DFT results

Q: What does PBEsol give for Ga3Al3P2Sb4 in P3m1 (+1.5% uniaxial strain along [11-20], other dimensions held)?
A: The energy relative to the unstrained cell is 1.723 meV/atom and the uniaxial stress, positive in tension is 1.474 GPa.

Task: estimate the SevenNet-l3i5 (machine-learned potential) result for CdZn4Se4Te in R3m (+1.6% biaxial strain in the (11-20) plane).
Answer: lowest optical phonon at the zone centre (negative if imaginary) 24.44 cm⁻¹

Q: What does PBEsol give for YHfCu in P4/nmm, tetragonal?
A: The bulk modulus is 84 GPa.

Q: What does r2SCAN give for Y4AsBi3 in Cmmm, orthorhombic?
A: The formation energy is -1.28 eV/atom.

Q: What does SevenNet-0 (machine-learned potential) give for InGa2AlSb2As2 in Cm (-1% uniaxial strain along [001])?
A: The lowest optical phonon at the zone centre (negative if imaginary) is 51.91 cm⁻¹.

Q: What does SCAN0 give for LiNbO3-type zinc metagermanate in R3c, rhombohedral?
A: The calculated smallest direct gap is 4.762 eV.

Task: estimate the PBEsol result for PbZn3Se4 in P-43m.
Answer: bulk modulus 53 GPa

Q: What does r2SCAN+SOC give for ordered AuHgScTe0.5S2.5 in P1, triclinic (remark: doubtful)?
A: The hole mass (harmonic mean over directions) is 1.137 m_e.